Computed values

rev-vdW-DF2//r2SCAN+rVV10 run on bare TiN(100), tricarbonyl(trimethylenemethane)ruthenium adsorbed on a full inhibitor layer of iodoethane (bound by EtI → C2H5* + I*; 1.7 per nm²), 1.78 nm² cell (remark: not checked against measurements; its electronic state is in doubt) finished: ΔE_ads for the molecularly adsorbed state (negative = stable) = -1.07 eV
transition-state theory on ωB97M-V//r2SCAN+rVV10 run on amorphous Al2O3 with 7.2 OH/nm², reaction O-[C4H12NSi]* + Mo(NtBu)2(NMe2)2 → O-Mo(NtBu)2(NMe2)* + [C4H12NSi]NMe2 (Mo(NtBu)2(NMe2)2 = bis(tert-butylimido)bis(dimethylamido)molybdenum) at a full inhibitor layer of bis(dimethylamino)dimethylsilane (bound by SiMe2(NMe2)2 + H* → SiC4H12N* + C2H7N; 1.8 per nm²), less one molecule per cell,, 1.11 nm² supercell, gas pressure 10 Pa (remark: not checked against measurements; an unconfirmed saddle; crowded by its periodic images; one patch of a glass that a learned potential made; other bonds change too; the slab has a lower form; with estimated vibrations) finished: log10(r_net / s⁻¹) per site at 150 °C, competing reactions neglected = -8.4, log10(r_net / s⁻¹) per site at 250 °C, competing reactions neglected = -7.8, log10(r_net / s⁻¹) per site at 350 °C, competing reactions neglected = -7.6